Relaxed structures from a DFT study of these cases:
- solid Mn(C2H12B2N)2 (C2H12B2N has SMILES [BH3-][N+]([BH3-])(C)C); molecular crystal
- gaseous Mn(C2H12B2N)2 (C2H12B2N has SMILES [BH3-][N+]([BH3-])(C)C)

They can include metastable forms, forms that only their symmetry keeps from distorting, and reference structures, such as a clean host or a free molecule. Many lattices were held, and may come from another functional.

The crystal (Mn(C2H12B2N)2, net moment 20 μB), relaxed in rev-vdW-DF2 with the lattice free:
{"group": "I-42d", "cell": {"a": 11.222, "c": 18.703}, "sites": [["B", "16e", 0.0036, 0.746, 0.5562], ["B", "16e", 0.1498, 0.1636, 0.0792], ["C", "16e", 0.0088, 0.6776, 0.0767], ["C", "16e", 0.1418, 0.1628, 0.3772], ["H", "16e", 0.0484, 0.1244, 0.2088], ["H", "16e", 0.0571, 0.1531, 0.6908], ["H", "16e", 0.0588, 0.7486, 0.5006], ["H", "16e", 0.0623, 0.1056, 0.3792], ["H", "16e", 0.0631, 0.1642, 0.5581], ["H", "16e", 0.0645, 0.6172, 0.1089], ["H", "16e", 0.0651, 0.7371, 0.0442], ["H", "16e", 0.0912, 0.5943, 0.2947], ["H", "16e", 0.1087, 0.7167, 0.3719], ["H", "16e", 0.138, 0.2192, 0.3291], ["H", "16e", 0.1437, 0.2188, 0.4255], ["H", "16e", 0.2114, 0.2269, 0.0388], ["Mn", "8d", 0.1742, 0.25, 0.625], ["N", "8d", 0.068, 0.25, 0.125], ["N", "8d", 0.086, 0.75, 0.625]]}

A free molecule (4 B, 4 C, 24 H, 1 Mn and 2 N atoms, net moment 5 μB), relaxed in rev-vdW-DF2:
35
pbc="F F F"
H 3.89 1.767 -1.848
H 3.291 0.76 -3.218
H 3.433 0.057 -1.576
H 1.544 2.387 -3.687
H 2.162 3.409 -2.337
H 0.443 2.906 -2.372
H -1.86 -3.314 2.705
H -1.628 -3.28 0.928
H -3.243 -2.923 1.616
H -3.593 -0.855 2.85
H -2.248 0.317 3.019
H -2.191 -1.231 3.919
H 0.872 -0.117 -3.388
H 2.357 2.586 0.099
H 0.192 -1.783 3.006
H -3.421 -0.686 0.283
H 1.071 -0.784 -1.511
H -0.356 0.607 -1.97
H 1.969 0.626 0.326
H 0.463 1.957 -0.051
H 0.016 0 2.092
H 0.325 -1.709 1.011
H -1.629 -1.233 -0.448
H -1.859 0.536 0.552
C 3.195 0.966 -2.141
C 1.469 2.599 -2.61
C -2.159 -2.817 1.77
C -2.506 -0.749 2.981
N 1.799 1.376 -1.833
N -1.799 -1.376 1.833
B 0.793 0.209 -2.226
B 1.663 1.669 -0.276
B -0.229 -1.217 2.024
B -2.227 -0.661 0.478
Mn 0 0 0
